Computed values

When 2H-silicon carbide [P6_3mc] (starting prototype: wurtzite) is calculated with PBE+D3(BJ) (remark: doubtful: it includes the strain energy of another functional's geometry), the relative energy vs. the sphalerite-type polymorph is 3.43 meV atom⁻¹.

When rock-salt cadmium telluride is calculated with PBE (remark: doubtful: it includes the strain energy of another functional's geometry), the relative energy vs. the sphalerite-type polymorph is 180.8 meV atom⁻¹.